Calculated properties

When a (11-20)-oriented surface of InN (7.1 Å thick layer) is calculated with DFT-PBE, the theoretical minimum direct band gap is 0.602 eV. As measured, bulk InN (wurtzite, P63mc) has a band gap of 0.7 eV (298 K, approximate).
We ran DFT-r2SCAN on vanadium substituting for tin (site 2 of 2) in SnC in P6<sub>3</sub>mc, no. 186 (+0.8% equibiaxial strain parallel to (0001), V doping level 6.25%) and found that its total magnetic moment per cell is 1 Bohr magnetons and its largest single-site spin moment (m<sub>max</sub>) is 0.831 Bohr magnetons.